{"formula": "fluorine-passivated Ge(100)-2×1 surface with one fluorine atom on each dimer atom", "case": "etch step (*Ge)GeF3 + H2O(g) → *GeH + GeF3(OH)(g) (H2O breaking the last Ge-Ge back bond; once the site has reacted with 2 F2), 1.28 nm² supercell", "xc": "r2SCAN+rVV10", "remark": "other bonds change too; the saddle covers only a later part of the step", "zero-point correction to the activation barrier (from the adsorbed state) [eV]": -0.16, "zero-point correction to the transition-state energy (relative to the separated reactants) [eV]": -0.07}
{"formula": "hydroxylated (101) surface of α-cristobalite SiO2, 4.9 OH nm⁻², all single silanols", "case": "reaction O-Cr(acac)2* + H2O → O-Cr(OH)(acac)* + Hacac (co-reactant's ligand exchange; following O-H* + Cr(acac)3 → O-Cr(acac)2* + Hacac; the grafted Cr is bonded to one O and one OH of the surface), surface cell area 1.63 nm²", "xc": "r2SCAN+rVV10", "remark": "the saddle may be that of another motion", "zero-point correction to the activation barrier (from the adsorbed state) [eV]": -0.03, "zero-point correction to the transition-state energy (relative to the separated reactants) [eV]": 0.10}
{"formula": "fluorinated bixbyite Y2O3(111), with 3.1 F per nm²", "case": "ligand transfer F* + SiCl2(CH3)2 → Cl* + SiFCl(CH3)2, which hands Cl to a top Y atom (originally bonded to 3 O and 3 F), 1.94 nm² cell", "xc": "r2SCAN+rVV10", "remark": "the reagent may bind far more strongly at the surface's O", "zero-point correction to the activation barrier (from the adsorbed state) [eV]": -0.01, "zero-point correction to the adsorption energy before reaction [eV]": 0}
{"formula": "otherwise clean InAs(001) with the β2(2×4) reconstruction", "case": "reaction AsH3(g) + Cl* → AsH2* + HCl(g) (exchange with a surface group; the molecule's H atom bonds to the surface group's Cl atom, and the rest of the molecule stays on the surface) at a surface In atom at the trench's edge, with an H-terminated As neighbour, 2.96 nm² supercell", "xc": "r2SCAN+rVV10", "zero-point correction to the activation barrier (from the adsorbed state) [eV]": -0.11, "zero-point correction to the transition-state energy (relative to the separated reactants) [eV]": -0.07, "zero-point correction to the adsorption energy before reaction [eV]": 0.05, "zero-point correction to the reaction energy (from the separated reactants to the separated products) [eV]": -0.02}
{"formula": "Ru(10-10) with 4.4×10¹⁴ F/cm² on its terrace", "case": "etch step *RuO + *F → RuOF(g) (the Ru is an adatom, and takes F from the terrace), surface unit cell of 0.92 nm²", "xc": "r2SCAN+rVV10", "remark": "its electronic state is in doubt; r2SCAN+rVV10's magnetism here may be an artefact; the saddle may be that of another motion", "zero-point correction to the activation barrier [eV]": -0.01}
{"formula": "otherwise clean InP(111)A 2×2 surface", "case": "reaction AsH3(g) + CH3* → AsH2* + CH4(g) (exchange with a surface group; the molecule's H atom bonds to the surface group's C atom, and the rest of the molecule stays on the surface) at a surface In atom, with an H-terminated P neighbour, 1.80 nm² supercell", "xc": "r2SCAN+rVV10", "zero-point correction to the activation barrier (from the adsorbed state) [eV]": -0.06, "zero-point correction to the transition-state energy (relative to the separated reactants) [eV]": -0.02, "zero-point correction to the adsorption energy before reaction [eV]": 0.04, "zero-point correction to the reaction energy (from the separated reactants to the separated products) [eV]": 0.08}
{"formula": "hydroxylated α-Al2O3(0001) (5.1 terminal OH nm⁻², 5.1 bridging OH nm⁻²)", "case": "reaction O-H* + MgCp2 → O-Mg(C5H5)* + CpH (first ligand exchange), 1.37 nm² surface cell", "xc": "r2SCAN+rVV10", "remark": "other bonds change too", "zero-point correction to the activation barrier (from the adsorbed state) [eV]": -0.13, "zero-point correction to the transition-state energy (relative to the separated reactants) [eV]": -0.16, "zero-point correction to the reaction energy (from the separated reactants to the separated products) [eV]": -0.07}
{"formula": "bare GaAs(110) surface", "case": "reaction AsH3(g) → AsH2* + H* (dissociative adsorption; AsH2 goes to the Ga atom and H to the Sb atom) at two bonded surface atoms (bare Ga and bare Sb), surface cell area 1.35 nm²", "xc": "r2SCAN+rVV10", "zero-point correction to the activation barrier (from the adsorbed state) [eV]": -0.10, "zero-point correction to the transition-state energy (relative to the separated reactants) [eV]": -0.04, "zero-point correction to the adsorption energy before reaction [eV]": 0.06, "zero-point correction to the reaction energy (from the separated reactants to the product) [eV]": 0.00}
{"formula": "a-Si3N4 with 4.3 NH2/nm² and 4.3 NH/nm²", "case": "etch step (*N)2(*NH)SiF + HF(g) → (*N)(*NH)SiF2 + *NH (HF breaking the Si-N back bond (to *N)), Si site with initial bond lengths Si-F 1.61 Å and Si-N 1.70, 1.78, 1.82 Å, breaking the 1.78 Å bond, 1.16 nm² cell", "xc": "r2SCAN+rVV10", "remark": "a proton is already shared or passed in the adsorbed state; one patch of a glass that a learned potential made; one site of one small amorphous model; the surface is metastable, as it has a lower form", "zero-point correction to the activation barrier (from the adsorbed state) [eV]": -0.02, "zero-point correction to the adsorption energy before reaction [eV]": 0.06}
{"formula": "amorphous InGaZnO4 with 6.9 OH per nm²", "case": "reaction O-H* + Sn(tBu)(NMe2)3 → O-Sn(tBu)(NMe2)2* + HNMe2 (first ligand exchange), 1.16 nm² cell", "xc": "r2SCAN+rVV10", "remark": "one patch of a glass that a learned potential made", "zero-point correction to the activation barrier (from the adsorbed state) [eV]": -0.08, "zero-point correction to the transition-state energy (relative to the separated reactants) [eV]": -0.08, "zero-point correction to the adsorption energy before reaction [eV]": 0.00, "zero-point correction to the reaction energy (from the separated reactants to the separated products) [eV]": 0.01}
{"formula": "Si(110), with one H on each top Si atom", "case": "etch step (*Si)(*SiH)2SiBr + H2O(g) → (*Si)(*SiH)SiBr(OH) + *SiH2 (H2O breaking the Si-Si chain bond), 1.25 nm² cell", "xc": "r2SCAN+rVV10", "zero-point correction to the activation barrier (from the adsorbed state) [eV]": -0.13, "zero-point correction to the transition-state energy (relative to the separated reactants) [eV]": -0.09, "zero-point correction to the adsorption energy before reaction [eV]": 0.04, "zero-point correction to the reaction energy (from the separated reactants to the product) [eV]": 0.03}
{"formula": "(110) face of GaP with no preadsorbed species", "case": "etch step *GaBr2 + Br2(g) → *GaBr2-Br + Br (on 1 P), where Br is shared with Ga (Br2 splitting its Br-Br bond; once the site has reacted with 2 Br2), 1.25 nm² supercell", "xc": "r2SCAN+rVV10", "remark": "the molecule first splits at other atoms; the saddle covers only a later part of the step", "zero-point correction to the activation barrier (from the start of the path) [eV]": -0.01, "zero-point correction to the transition-state energy (relative to the separated reactants) [eV]": 0.01}
{"formula": "chlorine-passivated Si0.5Ge0.5(100)-2×1 surface with a single Cl bonded to every dimer atom", "case": "etch step (*Ge)2SiCl2 + Cl2(g) → (*Ge)SiCl3 + *GeCl (Cl2 breaking the Si-Ge back bond; once the site has reacted with 1 Cl2), attack on the 2.43 Å bond of the Si with pre-reaction bonds to Cl (2.03, 2.09 Å) and Ge (2.37, 2.43 Å), in a cell of 1.22 nm²", "xc": "r2SCAN+rVV10", "remark": "includes the strain of a crowded layer; one random arrangement of the alloy", "zero-point correction to the activation barrier (from the adsorbed state) [eV]": -0.01, "zero-point correction to the transition-state energy (relative to the separated reactants) [eV]": 0.01, "zero-point correction to the adsorption energy before reaction [eV]": 0.02, "zero-point correction to the reaction energy (from the separated reactants to the product) [eV]": 0.04}
{"formula": "Ir(111), with a quarter layer of O in fcc hollows (2×2)", "case": "reaction Ru(EtCp)2 → Ru(EtCp)* + EtCp* (dissociative adsorption), 1.02 nm² cell", "xc": "r2SCAN+rVV10", "remark": "the saddle covers only part of the step", "zero-point correction to the activation barrier (from the adsorbed state) [eV]": -0.01, "zero-point correction to the transition-state energy (relative to the separated reactants) [eV]": -0.10}
{"formula": "clean Pt(111)", "case": "reaction NMe2* + H* → HNMe2 (ligand's removal by adsorbed hydrogen; following HNMe2 → NMe2* + H*), surface cell area 1.07 nm²", "xc": "r2SCAN+rVV10", "remark": "its electronic state is in doubt", "zero-point correction to the activation barrier [eV]": -0.01, "zero-point correction to the reaction energy (to the separated products) [eV]": 0.16}
{"formula": "clean Ta(110)", "case": "reaction F* + H* → HF (ligand's removal by adsorbed hydrogen; following HF → F* + H*), surface cell area 1.23 nm²", "xc": "r2SCAN+rVV10", "zero-point correction to the activation barrier [eV]": -0.08, "zero-point correction to the reaction energy (to the separated products) [eV]": 0.02}
{"formula": "(-111) surface of monoclinic ZrO2, hydroxylated with 4.5 bridging OH per nm²", "case": "reaction O-H* + (O)2Zr(NEtMe)2* → (O)3Zr(NEtMe)* + HNEtMe (later ligand exchange; following O-H* + Zr(NEtMe)4 → O-Zr(NEtMe)3* + HNEtMe and then O-H* + O-Zr(NEtMe)3* → (O)2Zr(NEtMe)2* + HNEtMe; the grafted Zr is bonded to four O of the surface), 1.33 nm² surface cell", "xc": "r2SCAN+rVV10", "zero-point correction to the activation barrier (from an intermediate) [eV]": -0.09}
{"formula": "bare MgO(100)", "case": "ligand transfer O* + PF5 → O-PF4* + F*, which hands F to a top Mg atom (originally bonded to 5 O), 1.41 nm² cell", "xc": "r2SCAN+rVV10", "remark": "the saddle covers only part of the step; the saddle may be that of another motion", "zero-point correction to the activation barrier (from the adsorbed state) [eV]": -0.04, "zero-point correction to the transition-state energy (relative to the separated reactants) [eV]": 0.01}
{"formula": "β-ZrF4(-111) surface", "case": "ligand transfer F* + Zn(CH3)2 → CH3* + ZnF(CH3), which hands CH3 to a top Zr atom (originally bonded to 6 F), surface unit cell of 1.80 nm²", "xc": "r2SCAN+rVV10", "zero-point correction to the activation barrier (from the adsorbed state) [eV]": 0.00, "zero-point correction to the transition-state energy (relative to the separated reactants) [eV]": 0.04, "zero-point correction to the adsorption energy before reaction [eV]": 0.03, "zero-point correction to the reaction energy (from the separated reactants to the separated products) [eV]": -0.03}
{"formula": "clean Al(111)", "case": "reaction Ti(NMe2)3* → Ti(NMe2)2* + NMe2* (further dissociation; following Ti(NMe2)4 → Ti(NMe2)3* + NMe2*; the grafted Ti is bonded to three Al of the surface), surface cell area 1.10 nm²", "xc": "r2SCAN+rVV10", "remark": "a structure isn't fully relaxed", "zero-point correction to the activation barrier [eV]": 0.00, "zero-point correction to the reaction energy [eV]": 0.00}
{"formula": "clean AlN(10-10)", "case": "reaction Ga(C2H5)3(g) → Ga(C2H5)2* + C2H5* (dissociative adsorption; Ga(C2H5)2 goes to the N atom and C2H5 to the Al atom) at two top atoms that face each other across a trough (bare Al and bare N), 1.23 nm² cell", "xc": "r2SCAN+rVV10", "zero-point correction to the activation barrier (from the adsorbed state) [eV]": -0.04, "zero-point correction to the transition-state energy (relative to the separated reactants) [eV]": -0.04, "zero-point correction to the adsorption energy before reaction [eV]": 0.00, "zero-point correction to the reaction energy (from the separated reactants to the product) [eV]": -0.03}
{"formula": "(100) facet of LiF", "case": "ligand transfer F* + Si(CH3)3(OCH3) → OCH3* + SiF(CH3)3, which hands OCH3 to a top Li atom (originally bonded to 5 F), surface unit cell of 1.18 nm²", "xc": "r2SCAN+rVV10", "zero-point correction to the activation barrier (from the adsorbed state) [eV]": 0.01, "zero-point correction to the transition-state energy (relative to the separated reactants) [eV]": 0.00, "zero-point correction to the adsorption energy before reaction [eV]": -0.01}
{"formula": "(0001) facet of LaF3", "case": "ligand transfer F* + AlCl3 → Cl* + AlFCl2, which hands Cl to a top La atom (originally bonded to 9 F), surface unit cell of 1.33 nm²", "xc": "r2SCAN+rVV10", "zero-point correction to the activation barrier (from the adsorbed state) [eV]": 0.00, "zero-point correction to the transition-state energy (relative to the separated reactants) [eV]": 0.04, "zero-point correction to the adsorption energy before reaction [eV]": 0.04, "zero-point correction to the reaction energy (from the separated reactants to the separated products) [eV]": 0.01}
{"formula": "otherwise clean 2×1-reconstructed Si(001) with one C atom at the closest like top site that shares no bond with the site", "case": "reaction SiH3* → SiH2* + H* (decomposition of an adsorbed fragment; the group's H moves to a surface Si atom that is three or more bonds from its site) at the two atoms of one dimer (Si-SiH3 and Si-H), surface cell area 2.36 nm²", "xc": "r2SCAN+rVV10", "remark": "a bare dimer is flat rather than buckled in some state; a structure isn't fully relaxed; its electronic state is in doubt", "zero-point correction to the activation barrier [eV]": -0.11}
{"formula": "(110) face of GaAs with no preadsorbed species", "case": "etch step *GaCl2 + Cl2(g) → *GaCl2-Cl + Cl (on 1 As), where Cl is shared with Ga (Cl2 splitting its Cl-Cl bond; once the site has reacted with 2 Cl2), 1.35 nm² supercell", "xc": "r2SCAN+rVV10", "remark": "the molecule first splits at other atoms; the saddle covers only a later part of the step", "zero-point correction to the activation barrier (from the start of the path) [eV]": -0.01, "zero-point correction to the transition-state energy (relative to the separated reactants) [eV]": 0.01}
{"formula": "clean Co(0001)", "case": "reaction SiCl4 → SiCl3* + Cl* (dissociative adsorption), surface cell area 0.84 nm²", "xc": "r2SCAN+rVV10", "zero-point correction to the activation barrier (from the adsorbed state) [eV]": -0.03, "zero-point correction to the transition-state energy (relative to the separated reactants) [eV]": -0.03, "zero-point correction to the adsorption energy before reaction [eV]": 0.00}
{"formula": "GaN (0001) face bearing NH3 on one in four first-layer Ga atoms and NH2 on all the others", "case": "etch step *Ga + *NH2 + HBr(g) → *Ga-Br + NH3(g) (HBr turning NH2 into NH3), surface unit cell of 1.05 nm²", "xc": "r2SCAN+rVV10", "remark": "the polar slab has an unscreened field; the saddle covers only a later part of the step; the saddle may be that of another motion", "zero-point correction to the activation barrier (from the start of the path) [eV]": 0.04, "zero-point correction to the transition-state energy (relative to the separated reactants) [eV]": 0.24}
{"formula": "ZnF2(110)", "case": "ligand transfer F* + NbCl5 → Cl* + NbFCl4, which hands Cl to a top Zn atom (originally bonded to 5 F), 1.65 nm² cell", "xc": "r2SCAN+rVV10", "remark": "the saddle may be that of another motion", "zero-point correction to the activation barrier (from the adsorbed state) [eV]": -0.01, "zero-point correction to the transition-state energy (relative to the separated reactants) [eV]": 0.02}
{"formula": "HfF4(100)", "case": "ligand transfer F* + SiBr4 → Br* + SiFBr3, which hands Br to a top Hf atom (originally bonded to 6 F), 1.52 nm² cell", "xc": "r2SCAN+rVV10", "zero-point correction to the activation barrier (from the adsorbed state) [eV]": 0.00, "zero-point correction to the transition-state energy (relative to the separated reactants) [eV]": 0.02, "zero-point correction to the adsorption energy before reaction [eV]": 0.02}
{"formula": "bare GaSb(110) surface", "case": "reaction H2Se(g) → SeH* + H* (dissociative adsorption; SeH goes to the Ga atom and H to the Sb atom) at two bonded surface atoms (bare Ga and bare Sb), surface cell area 1.58 nm²", "xc": "r2SCAN+rVV10", "zero-point correction to the activation barrier (from the adsorbed state) [eV]": -0.08, "zero-point correction to the transition-state energy (relative to the separated reactants) [eV]": -0.03, "zero-point correction to the adsorption energy before reaction [eV]": 0.05, "zero-point correction to the reaction energy (from the separated reactants to the product) [eV]": 0.03}
{"formula": "hydroxylated hexagonal La2O3(0001), with 10.0 OH per nm²", "case": "reaction OH* + N2H4 → NHNH2* + H2O (surface group's replacement), 1.20 nm² cell", "xc": "r2SCAN+rVV10", "remark": "the saddle may be that of another motion", "zero-point correction to the activation barrier (from the adsorbed state) [eV]": -0.07, "zero-point correction to the transition-state energy (relative to the separated reactants) [eV]": 0.01}